Simulation summary

## bare Co(0001), recoil ejection of Co from the surface, kick 25° from the outward normal at a random open azimuth to the Co atom, which has 9 Co-Co bonds to the surface and is outermost, 0.63 nm² cell at 0 K, one trajectory after a recoil of 7.9 eV
r2SCAN molecular dynamics results
restoring force on Co at 11.99 fs: 1.00 eV/Å
restoring force on Co at 23.29 fs: 1.19 eV/Å
restoring force on Co at 35.24 fs: 1.65 eV/Å
restoring force on Co at 48.07 fs: 2.01 eV/Å
restoring force on Co at 64.56 fs: 1.99 eV/Å
restoring force on Co at 80.36 fs: 1.76 eV/Å